Calculated properties

Formula & Space group & System & Theory & Remark & Result \\
\hline
Ga4Se3S & P3m1 & neutral H interstitial, under +2% of biaxial strain in the (0001) plane, 32-atom cell, from the pure elements & RPBE+D3 & doubtful: it includes the strain energy of another functional's geometry & energy of formation 1.48 eV \\
monoclinic Pb₆Te₂SSe₃ & Cm & - & WC & doubtful: it includes the strain energy of another functional's geometry & E_mix (ref. Pb₂SSe and Pb₂TeSe, both Cm) 11.75 meV per atom \\
orthorhombic Zr₄Al₃ & Cmmm & neutral Zr_Al defect, 28-atom host supercell & LDA & - & electronic density of states near the Fermi level (within about 0.4 eV) 0.763 states/eV per atom \\
orthorhombic InGa₂N₃ & Imm2 & (010) face, slab thickness = 15.0 Å & HSE06@PBE & - & ionization potential 6.61 eV \\
BaRh2 & Fd-3m & neutral C interstitial, 24-atom cell & r2SCAN & - & electronic density of states near the Fermi level (within about 0.4 eV) 1.004 states/eV per atom \\
tetragonal ordered Ga₀.₅Al₀.₅P & P4̄m2 & neutral V_Ga defect, 32-atom host supercell & LDA & - & average outward breathing displacement of the defect's nearest neighbours -0.167 Å; largest atomic shift in the host crystal 0.197 Å \\
TiTa2NbC4 & P2/m & B substituting for C (next to 1 Nb, 3 Ta and 2 Ti), 12.5% B & PBEsol & - & electronic density of states near the Fermi level (within about 0.4 eV) 0.317 states/eV per atom \\
trigonal Sr₃In₆PbAs₅ & P3 & well-separated dopants & LDA & doubtful: it includes the strain energy of another functional's geometry & defect–defect interaction energy (negative if attractive) -0.214 eV \\
monoclinic AlNbO₄ & - & - & r²SCAN+SOC & - & computed minimum vertical band gap 4.220 eV \\
MoS₂ & - & I_S defect in a sheet, 4.17% I substitution & LDA & doubtful & E_vac − EF 4.57 eV \\
InBiPBr & - & ultrathin sheet, +2% in-plane biaxial strain & HSE06 & doubtful & ionization potential 4.81 eV \\
hexagonal TaPbS₂ & P6̄m2 & - & LDA & - & V/N 20.9 Å3/atom \\
Ag & - & film with its surfaces parallel to the (001) planes, ~12 Å thick, outermost Ag replaced by Pt & LDA & - & E_vac − EF 6.13 eV \\
Cs2SiCl2F4 & I4/mmm & - & r2SCAN & - & electron effective mass m* 0.51 m_e \\
trigonal PtS₂ & P3̄m1 & ultrathin sheet, 1 monolayer & PBE+D3(BJ) & - & energy of cleavage 0.58 J m⁻² \\
cubic W₄GaS₈ & F4̄3m & (001) face, slab thickness = 14.7 Å & PBE & - & electronic density of states near the Fermi level (within about 0.2 eV) 0.479 states/eV per atom \\